DFT results

r2SCAN ΔSCF on r2SCAN+rVV10 geometries run on pristine cobalt (0001) substrate, surface Co atom (bonded to 9 Co, and to Cl of the adsorbate; 0.1 Å above the adsorbate-free surface's top heavy atom; one of 4 alike) beside intact adsorbed HfCl4, coverage 1.19 × 10¹⁴ cm⁻² (remark: its lab check passed, but had no case like this; its calibration, in a metal, may not carry over; about the mean of a spin-split line) finished: EB(Co 2p3/2) (EF = 0, calibrated to one experimental line) = 778.24 eV
r2SCAN ΔSCF on r2SCAN+rVV10 geometries run on adsorbate-free (111) surface of CoSi2 with Si/Co/Si as its top three atomic layers, surface Co atom (bonded to 7 Si, and to Cl of the adsorbate; 0.5 Å below the adsorbate-free surface's top heavy atom) beside reacted SiMeCl3 (split into CH3Cl2Si (on Co and Si) and Cl (on Co and Si)), coverage 0.91 × 10¹⁴ cm⁻² (remark: its lab check passed, but had no case like this; its calibration, in a metal, may not carry over; other products may be lower) finished: EB(Co 2p3/2) (EF = 0, calibrated to one experimental line) = 778.29 eV